{"compound": "amorphous HfO2 with a surface OH density of 6.7 nm⁻²", "system": "surface Hf atom (bonded to 6 O, and to N of the adsorbate; 3.1 Å below the adsorbate-free surface's top heavy atom; one of 2 alike) beside intact adsorbed NH, surface coverage 0.84 nm⁻²", "method": "PBEsol ΔSCF on r2SCAN+rVV10 geometries", "remark": "its lab check passed, but had no case like this; one small patch, and a learned potential made the glass; a bond of the surface opens; less sure for a transition metal in a compound", "ΔBE(Hf 4f7/2) vs. the substrate peak [eV]": 0.03}